First-principles data

Cu(acac)2 adsorbed on Al-terminated θ-CuAl2(001) precovered with 5.5 C2H5 per nm², 1.83 nm² cell, acac: acetylacetonate
functional: rev-vdW-DF2
remark: the surface itself rearranges; the layer rearranges into a higher form than its reference, and a lower one may exist; an adsorbed state may be short-lived; it may split as it lands
shortest Cu_ads–Cu_surf distance: 2.38 angstrom
shortest adsorbate-to-substrate Cu–Al bond distance: 2.48 angstrom
shortest adsorbate-to-substrate C–Al bond distance: 2.09 angstrom
shortest adsorbate-to-substrate O–Al bond distance: 1.80 angstrom
r_max(C–O), adsorbate-internal bonds: 1.51 angstrom